compound; method; remark; result
a single Cu adatom at a B step (with a triangular microfacet) of Ir(111); r2SCAN+rVV10; "this method missed its lab check on barriers; the program warned about an electronic state"; "hopping barrier on the upper terrace 0.169 eV; hopping barrier along the step's foot 0.547 eV; barrier for descending the step by a hop, from its upper edge 0.419 eV; Ehrlich-Schwoebel barrier by a hop (descent saddle less terrace saddle) 0.238 eV"
single Ti adatom at a close-packed step of Cu(100); PBEsol; the same calculation in r2SCAN+rVV10 missed its lab check on barriers; "hopping barrier on the upper terrace 0.558 eV; hopping barrier along the step's foot 0.314 eV; barrier for descending the step by a hop, from its upper edge 1.166 eV; Ehrlich-Schwoebel barrier by a hop (descent saddle less terrace saddle) 0.773 eV; barrier for descending the step by exchange, from its upper edge 0.366 eV; Ehrlich-Schwoebel barrier by exchange (descent saddle less terrace saddle) -0.027 eV"
single Ru adatom at an Mn-decorated B step of Ru(0001) (triangular microfacet, Mn in every third edge site); r2SCAN+rVV10; "this method missed its lab check on barriers; the program warned about an electronic state; functionals disagree on its spin; the added element's arrangement is assumed"; "hopping barrier on the upper terrace 0.591 eV; hopping barrier along the step's foot 0.917 eV; barrier for descending the step by a hop, from its upper edge 0.798 eV; Ehrlich-Schwoebel barrier by a hop (descent saddle less terrace saddle) 0.404 eV; barrier for descending the step by exchange, from its upper edge 0.220 eV; Ehrlich-Schwoebel barrier by exchange (descent saddle less terrace saddle) -0.175 eV"
single Al adatom at an A-type step on Al(111) with Ge in every other edge site; r2SCAN+rVV10; "this method missed its lab check on barriers; the adatom is metastable, as it's lower once it enters or rearranges the surface; the added element's arrangement is assumed"; "hopping barrier on the upper terrace 0.044 eV; hopping barrier along the step's foot 0.455 eV; barrier for descending the step by a hop, from its upper edge 0.379 eV; Ehrlich-Schwoebel barrier by a hop (descent saddle less terrace saddle) 0.335 eV; barrier for descending the step by exchange, from its upper edge 0.166 eV; Ehrlich-Schwoebel barrier by exchange (descent saddle less terrace saddle) 0.122 eV"
lone molybdenum adatom at a close-packed step on Mo(110) whose edge has nickel in every second site; RPBE; "the same calculation in r2SCAN+rVV10 missed its lab check on barriers; the adatom is metastable, as it's lower once it enters or rearranges the surface; the added element's arrangement is assumed"; "hopping barrier on the upper terrace 0.655 eV; hopping barrier along the step's foot 0.672 eV; barrier for descending the step by a hop, from its upper edge 1.322 eV; Ehrlich-Schwoebel barrier by a hop (descent saddle less terrace saddle) 1.192 eV; barrier for descending the step by exchange, from its upper edge 0.222 eV; Ehrlich-Schwoebel barrier by exchange (descent saddle less terrace saddle) 0.091 eV"
lone rhodium adatom at a B step on Rh(111) whose edge has manganese in every second site; PBEsol; "the same calculation in r2SCAN+rVV10 missed its lab check on barriers; the adatom is metastable, as it's lower once it enters or rearranges the surface; the added element's arrangement is assumed"; "hopping barrier on the upper terrace 0.194 eV; hopping barrier along the step's foot 0.518 eV; barrier for descending the step by a hop, from its upper edge 0.739 eV; Ehrlich-Schwoebel barrier by a hop (descent saddle less terrace saddle) 0.332 eV; barrier for descending the step by exchange, from its upper edge 0.048 eV; Ehrlich-Schwoebel barrier by exchange (descent saddle less terrace saddle) -0.359 eV"
single Ru atom adsorbed at the B step edge (triangular microfacet) of Pt(111); RPBE; the same calculation in r2SCAN+rVV10 missed its lab check on barriers; "hopping barrier on the upper terrace 0.204 eV; hopping barrier along the step's foot 0.553 eV; barrier for descending the step by a hop, from its upper edge 0.561 eV; Ehrlich-Schwoebel barrier by a hop (descent saddle less terrace saddle) 0.285 eV; barrier for descending the step by exchange, from its upper edge 0.331 eV; Ehrlich-Schwoebel barrier by exchange (descent saddle less terrace saddle) 0.055 eV"
single Ru atom adsorbed at the B step edge (triangular microfacet) of Ni(111); RPBE; "the same calculation in r2SCAN+rVV10 missed its lab check on barriers; the adatom is metastable, as it's lower once it enters or rearranges the surface"; "hopping barrier on the upper terrace 0.082 eV; hopping barrier along the step's foot 0.440 eV; barrier for descending the step by a hop, from its upper edge 0.631 eV; Ehrlich-Schwoebel barrier by a hop (descent saddle less terrace saddle) 0.704 eV; barrier for descending the step by exchange, from its upper edge 0.002 eV; Ehrlich-Schwoebel barrier by exchange (descent saddle less terrace saddle) 0.075 eV"